Calculated properties

At the r2SCAN level, KSrCoH₆ (F4̄3m) shows an electron effective mass of 0.89 m_e.